DFT results

Q: What does MACE-MPA-0 (machine-learned potential) give for ordered Ga₂.₅Al₂.₅C₃As in P3m1, No. 156?
A: The lowest optical phonon frequency at Γ (imaginary shown as negative) is 29.08 cm-1.

Task: estimate the DFT-LDA result for CeOSe in F-43m.
Answer: lowest optical phonon frequency at Γ (imaginary shown as negative) 74.06 cm-1 and optical birefringence (extraordinary minus ordinary) 0.000

Q: What does PET-OMat-S (machine-learned potential) give for ordered Sn₀.₂₅Si₀.₂₅Ge₀.₅ in P-4m2, No. 115?
A: The lowest optical phonon frequency at Γ (imaginary shown as negative) is 65.12 cm-1.

Q: What does GGA-PBEsol give for intermetallic MoPt in P-6m2, No. 187?
A: The lowest optical phonon frequency at Γ (imaginary shown as negative) is 151.2 cm-1.

Q: What does SevenNet-0 (machine-learned potential) give for ordered SnIn₀.₅Al₁.₅O₄ in Cm, No. 8?
A: The lowest optical phonon frequency at Γ (imaginary shown as negative) is 37.58 cm-1.

Task: estimate the r²SCAN result for anti-CdCl2-type Cs₂O in R-3m, No. 166.
Answer: lowest optical phonon frequency at Γ (imaginary shown as negative) 50.70 cm-1, average high-frequency dielectric constant 4.043 and zero-frequency electronic refractive index (directional average) 2.011

Q: What does GGA-PBEsol give for ordered Sc₀.₅Al₀.₅N in C2/m, No. 12 (uniaxially strained by -3% along [001])?
A: The lowest optical phonon frequency at Γ (imaginary shown as negative) is 223.9 cm-1 and the average high-frequency dielectric constant is 8.096.

Q: What does SevenNet-0 (machine-learned potential) give for Mo4AlCP2 in P-3m1?
A: The lowest optical phonon frequency at Γ (imaginary shown as negative) is 64.13 cm-1.

Task: estimate the GGA-PBEsol result for MgZnSn2O6 in R3.
Answer: lowest optical phonon frequency at Γ (imaginary shown as negative) 124.2 cm-1

Q: What does GGA-PBE give for a two-dimensional structure of ordered PbS₀.₅Se₀.₅ (uniaxial ΔL/L_0 = -1% along the in-plane direction orthogonal to a shortest lattice vector)?
A: The lowest optical phonon frequency at Γ (imaginary shown as negative) is 20.19 cm-1.

Task: estimate the SevenNet-0 (machine-learned potential) result for a two-dimensional structure of platinum telluride (PtTe).
Answer: lowest optical phonon frequency at Γ (imaginary shown as negative) 67.03 cm-1

Task: estimate the GGA-PBE result for cubic SrSnO₃ (uniaxially strained by +1% along [001]).
Answer: lowest optical phonon frequency at Γ (imaginary shown as negative) 40.29 cm-1, average high-frequency dielectric constant 4.464 and zero-frequency electronic refractive index (directional average) 2.113

Q: What does SevenNet-0 (machine-learned potential) give for K₂NbSbO₆ in Fm-3m, No. 225?
A: The lowest optical phonon frequency at Γ (imaginary shown as negative) is 123.6 cm-1.

Task: estimate the GGA-PBEsol result for antifluorite K₂Se in Fm-3m, No. 225 (-1.5% (001) biaxial strain).
Answer: lowest optical phonon frequency at Γ (imaginary shown as negative) 120.6 cm-1, average high-frequency dielectric constant 3.365, zero-frequency electronic refractive index (directional average) 1.835 and optical birefringence (extraordinary minus ordinary) 0.001

Task: estimate the GGA-PBE result for rock-salt ScN in Fm-3m (-1.5% biaxial strain in the (001) plane).
Answer: lowest optical phonon frequency at Γ (imaginary shown as negative) 251.8 cm-1

Q: What does GGA-PBEsol give for TaSiC2 in P63mc?
A: The lowest optical phonon frequency at Γ (imaginary shown as negative) is 64.11 cm-1.

Task: estimate the GGA-PBEsol result for double perovskite Ba₂MgWO₆ in Fm-3m, No. 225.
Answer: lowest optical phonon frequency at Γ (imaginary shown as negative) 117.6 cm-1, average high-frequency dielectric constant 4.610, zero-frequency electronic refractive index (directional average) 2.147 and optical birefringence (extraordinary minus ordinary) 0.000

Task: estimate the r²SCAN result for intermetallic NbRuCoAl in P4mm, No. 99 (-2.4% (001) biaxial strain).
Answer: lowest optical phonon frequency at Γ (imaginary shown as negative) 162.3 cm-1

Task: estimate the GFN1-xTB (tight binding) result for tin silicide (Sn₂Si₅) in Imma, No. 74 (remark: doubtful: it relaxed to a cell whose proportions differ from the given one's by over 8%).
Answer: lowest optical phonon frequency at Γ (imaginary shown as negative) -36.91 cm-1

Task: estimate the GGA-PBEsol result for NbAsO₅ in P4/nmm, No. 129 (in the unit cell of NbPO₅).
Answer: lowest optical phonon frequency at Γ (imaginary shown as negative) -156.7 cm-1, average high-frequency dielectric constant 4.447, zero-frequency electronic refractive index (directional average) 2.109 and optical birefringence (extraordinary minus ordinary) -0.017

Task: estimate the PET-OMat-S (machine-learned potential) result for a sheet of PbSe (on the lattice of SnSe).
Answer: lowest optical phonon frequency at Γ (imaginary shown as negative) 36.59 cm-1

Task: estimate the Stillinger-Weber (force field) result for Hg2SeTe in P-4m2 (-1.5% uniaxial strain along [001]).
Answer: lowest optical phonon frequency at Γ (imaginary shown as negative) 58.23 cm-1

Task: estimate the GGA-PBE result for rock-salt ScBi (uniaxially strained by +0.5% along [111]).
Answer: lowest optical phonon frequency at Γ (imaginary shown as negative) 179.5 cm-1

Q: What does r²SCAN give for RbPb₂PBr₂ in P-6m2, No. 187 (-2% (0001) biaxial strain)?
A: The lowest optical phonon frequency at Γ (imaginary shown as negative) is 39.44 cm-1.